Al(CH$_3$)F$_2$* dissociation into AlF$_2$* and CH$_3$* on the Al/Ni-terminated NiAl(110) surface
functional: optB88-vdW//rev-vdW-DF2
remark: the same calculation in rev-vdW-DF2 missed its lab check
activation energy (E$_a$) relative to the adsorbed reactant state: 0.89 eV
TS energy vs. gas-phase reactant: -0.91 eV